DFT results

formula & functional & elastic constant C44 [GPa] & Drude plasma energy (mean over directions) [eV] & resistivity times mean free path, ρλ (mean over directions) [10⁻¹⁶ Ω m²] & Poisson's ratio (Hill average) & longitudinal speed of sound in a polycrystal [km/s] & transverse speed of sound in a polycrystal [km/s] & experimental value \\
\hline
B2 AgMg & DFT (PBE) & 48.86 & 8.415 & 9.275 & 0.305 & 4.157 & 2.202 & C44 = 51.7 GPa (beta', single crystal, 77 K) \\